DFT results

crystal	space group	method	remark	result
β-caesium chloride	-	r2SCAN+SOC	-	valence spin splitting 0.00 meV; valence spin splitting coefficient α 0.00 eV Å; conduction spin splitting 0.00 meV; conduction spin splitting coefficient α 0.00 eV Å
hafnium zirconium palladium antimonide Hf2ZrPd4Sb4	I-42m, #121	r²SCAN	-	bulk modulus 114 GPa
KV2IO8	C2/m, #12	r²SCAN	-	mean electron mass 1.10 electron masses
Co4NiIr4	I4/mmm	r²SCAN	-	volume 12.4 Å³ per atom
Cm2Br3	C2/m	r2SCAN+rVV10	-	distance to the next valence band of its spin 0.21 eV
Ta5MnRu4 intermetallic	P4/mmm, #123	r²SCAN	-	net moment 0.00 μB per atom
TlCaIO6	P-31c, #163	r2SCAN shifted to the HSE06 gap	-	onset of direct absorption at 1 per μm 3.85 eV; calculated onset above band gap 0.55 eV; onset of direct absorption at 10 per μm 4.71 eV; direct absorption at 589 nm 0.00 per μm; efficiency of an ideal solar cell 0.5 μm thick by direct absorption 0.5 %
vanadium cobalt silicide V2Co3Si	P63/mmc, #194	r²SCAN	-	mean Bader charge (V) 1.03 e; mean Bader charge (Co) -0.68 e; mean Bader charge (Si) -0.01 e
scandium chromium fluoride Sc2CrF8	C2/m, #12	r2SCAN+U	-	field gradient Vzz (Sc) -3.06 ×10²¹ V/m²; field gradient's asymmetry (Sc) 0.47; quadrupole coupling size (Sc) 16.3 MHz; highest NQR line (Sc) 3.41 MHz; field gradient Vzz (Cr) 6.20 ×10²¹ V/m²; field gradient's asymmetry (Cr) 0.31
VMnRuAl intermetallic	F-43m, #216	r²SCAN	-	mean Bader charge (V) 1.00 e; mean Bader charge (Mn) -0.44 e; mean Bader charge (Ru) -2.29 e; mean Bader charge (Al) 1.73 e
Rb2BeSnTe4	Fddd	r2SCAN+rVV10	-	calculated band gap 1.30 eV
C10H10N2O7S2Zn2	C2/c, #15	r2SCAN+rVV10	-	mean Bader basin volume (N) 13.7 Å³; mean Bader basin volume (H) 5.2 Å³; mean Bader basin volume (Zn) 10.8 Å³; mean Bader basin volume (C) 10.6 Å³; mean Bader basin volume (O) 16.7 Å³; mean Bader basin volume (S) 13.0 Å³
NaSrBi intermetallic	P-62m, #189	r2SCAN+rVV10 shifted to the HSE06 gap	-	refractive index at long wavelengths 3.16; electronic permittivity 9.98; refractive index at 589 nm 4.16; birefringence at long wavelengths 0.006; birefringence at 589 nm 0.770; onset of direct absorption at 1 per μm 0.99 eV
Zr2W3Si4	P21/c	r²SCAN	metallic, and in good metals electrons carry most of the heat	bulk over shear modulus 2.03; longitudinal sound speed 5.92 km/s; transverse sound speed 3.23 km/s; mean sound speed 3.60 km/s; Debye temperature 429 K; minimum lattice thermal conductivity 1.1 W/(m K)
strontium cadmium iodide Sr2CdI6	P-31m, #162	r2SCAN+rVV10 shifted to the HSE06 gap	-	refractive index at 589 nm (across c) 2.06; refractive index at 589 nm (along c) 2.02
rhodium iridium tantalum oxide RhIrTaO6	P42nm, #102	r²SCAN	-	electrons per atom (filled shells, O 2p) 4.9; band centre from the Fermi level (filled shells, O 2p) -4.96 eV
copper gallium sulfide CuGa5S8	P-42m, #111	r2SCAN+SOC	-	valence spin splitting 0.00 meV; conduction spin splitting 0.00 meV
C12H12N2OS	P21, #4	HSE	-	calculated least direct gap 4.03 eV; calculated band gap with spin-orbit coupling 4.03 eV
VAuZn	Cmcm	r²SCAN	-	energy of formation -0.19 eV per atom
ZnNi2F6	P42/mnm	r2SCAN+U shifted to the HSE06 gap	-	refractive index at long wavelengths 1.54; electronic permittivity 2.38; refractive index at 589 nm 1.55; birefringence at long wavelengths 0.028; birefringence at 589 nm 0.029; Abbe number 69
Rb2VI5Br	Fmm2, #42	r2SCAN+U+rVV10	-	calculated band gap 0.00 eV
Ba2Ni2Ge	R-3m	r2SCAN+rVV10	-	site moments (Ba) 0.06 μB; site moments (Ni) 0.09 μB
potassium europium oxide K2EuO3	C2/c, #15	r²SCAN	-	electrons per atom (filled shells, K 3p) 6.0; band centre from the valence band top (filled shells, K 3p) -12.48 eV; electrons per atom (filled shells, Eu 5d) 1.3; band centre from the valence band top (filled shells, Eu 5d) -2.08 eV; electrons per atom (filled shells, Eu 4f) 6.1; band centre from the valence band top (filled shells, Eu 4f) -1.26 eV
C22H18Br2N2O8	C2/m, #12	r2SCAN+rVV10	-	nearest neighbours (H–N) 1.02 Å; nearest neighbours (C–H) 1.08 Å; nearest neighbours (H–O) 1.18 Å; nearest neighbours (C–O) 1.24 Å; nearest neighbours (C–C) 1.39 Å; nearest neighbours (C–Br) 1.90 Å
VRhPdZn intermetallic	P4mm, #99	r²SCAN	-	quadrupole coupling size (Zn) 2.46 MHz; highest NQR line (Zn) 0.726 MHz
Li3PrBi2 intermetallic	P-3m1, #164	r²SCAN	-	wavelength (dip in reflectance) 550 nm; reflectance (dip in reflectance) 38 %
Nb2S9	P-1	r2SCAN+rVV10	-	distance to the next valence band 0.17 eV
TaNi2Ir	P4/mmm	r²SCAN	-	volume 13.1 Å³ per atom
Sc3Mg intermetallic	P4/mmm, #123	r²SCAN	-	interband ε2 (3 eV) 9.1; interband ε2 (5 eV) 3.0
Co2OF3	Cmcm	r2SCAN+U	-	net moment 0.17 μB per atom
Sr4CaAu5	P4/mmm	r²SCAN	-	shear modulus 19.8 GPa; Young's modulus 51.9 GPa; Poisson ratio 0.31; density 8.54 g/cm³; hydrostatic bulk modulus 45.6 GPa; universal anisotropy index 0.00
Na2ErSbTe4	P2/m	r2SCAN+rVV10 shifted to the HSE06 gap	-	refractive index at 589 nm (nearly perpendicular to the ab plane) 3.63; refractive index at 589 nm (at 4° from a) 4.89; refractive index at 589 nm (along b) 5.07